Computed values

## Cd2Li2Sr (I4/mmm), wavelength: 230, thickness: 10
r²SCAN+rVV10 results
chroma: 14
planar-surface α_s: 22 %
light transmittance τ_v of a layer of thickness 10 nm under daylight illumination: 58 %
width of the spectral range with hyperbolic behavior: 0.00 eV
reflectance difference between polarizations at 230 nm: 6 points

## NiPdSb2 (P-3m1), wavelength: 300, thickness: 10
PBEsol results
chroma: 12
planar-surface α_s: 33 %
light transmittance τ_v of a layer of thickness 10 nm under daylight illumination: 30 %
width of the spectral range with hyperbolic behavior: 0.00 eV
reflectance difference between polarizations at 300 nm: 0 points

## Ca2MgTl3 (P4/mmm), wavelength: 300, thickness: 10
PBEsol results
chroma: 16
planar-surface α_s: 24 %
visible light transmittance of a 10 nm thick film: 41 %
width of the spectral range with hyperbolic behavior: 0.00 eV

## Ba5Nb8O18 (P4/mmm)
r2SCAN results
chroma: 16
lightness index L*: 54
a*: 7
CIE b*: 14
smallest principal plasma frequency ħω_p: 1.28 eV
planar-surface α_s: 57 %

## AlMo2Nb (P42/mmc), wavelength: 633, thickness: 10
PBEsol results
chroma: 2
planar-surface α_s: 37 %
light transmittance τ_v of a layer of thickness 10 nm under daylight illumination: 15 %
width of the spectral range with hyperbolic behavior: 0.00 eV
reflectance difference between polarizations at 633 nm: 1 points
average C_abs/V of a small sphere in water (λ = 400–700 nm): 8.9 μm² per μm³

## CuLaSb2 (P4/nmm), wavelength: 633, thickness: 10
r²SCAN+rVV10 results
chroma: 1
planar-surface α_s: 48 %
visible light transmittance of a 10 nm thick film: 27 %
width of the spectral range with hyperbolic behavior: 0.76 eV

## AlLi3Sr2 (P63/mmc), wavelength: 300, thickness: 10
PBE results
chroma: 2
planar-surface α_s: 34 %
visible light transmittance of a 10 nm thick film: 41 %
width of the spectral range with hyperbolic behavior: 0.00 eV

## SiTeZr (P4/nmm), wavelength: 633, thickness: 10
PBE results
chroma: 4
planar-surface α_s: 57 %
visible light transmittance of a 10 nm thick film: 31 %
width of the spectral range with hyperbolic behavior: 0.29 eV

## Te5Y (P4/nmm), wavelength: 633, thickness: 10
PBE results
chroma: 10
planar-surface α_s: 34 %
visible light transmittance of a 10 nm thick film: 60 %
width of the spectral range with hyperbolic behavior: 1.71 eV

## C6CaLi2P (P3m1), wavelength: 633, thickness: 10
PBE results
chroma: 12
planar-surface α_s: 62 %
visible light transmittance of a 10 nm thick film: 76 %
width of the spectral range with hyperbolic behavior: 1.13 eV

## AuPtY2 (Fm-3m), wavelength: 633, thickness: 10
PBEsol results
chroma: 8
planar-surface α_s: 40 %
visible light transmittance of a 10 nm thick film: 53 %
width of the spectral range with hyperbolic behavior: 0.00 eV

## CuLi2Si2 (I41/amd), wavelength: 633, thickness: 10
r2SCAN results
chroma: 21
planar-surface α_s: 44 %
light transmittance τ_v of a layer of thickness 10 nm under daylight illumination: 66 %
width of the spectral range with hyperbolic behavior: 0.00 eV
reflectance difference between polarizations at 633 nm: 17 points

## HfMoSi (F-43m), wavelength: 633, thickness: 10
PBE results
chroma: 25
planar-surface α_s: 31 %
visible light transmittance of a 10 nm thick film: 31 %
width of the spectral range with hyperbolic behavior: 0.00 eV

## NSbTh (I4/mmm), wavelength: 1064, thickness: 10
r2SCAN results
chroma: 20
planar-surface α_s: 45 %
light transmittance τ_v of a layer of thickness 10 nm under daylight illumination: 72 %
width of the spectral range with hyperbolic behavior: 1.71 eV
reflectance difference between polarizations at 1064 nm: 60 points

## Mg2Cu (Pnma), wavelength: 633, thickness: 10
r2SCAN results
chroma: 1
planar-surface α_s: 17 %
light transmittance τ_v of a layer of thickness 10 nm under daylight illumination: 24 %
width of the spectral range with hyperbolic behavior: 0.00 eV
reflectance difference between polarizations at 633 nm: 5 points

## Hg2Sn2Sr (I4/mmm), wavelength: 800, thickness: 10
PBEsol results
chroma: 2
planar-surface α_s: 34 %
light transmittance τ_v of a layer of thickness 10 nm under daylight illumination: 19 %
width of the spectral range with hyperbolic behavior: 0.40 eV
reflectance difference between polarizations at 800 nm: 1 points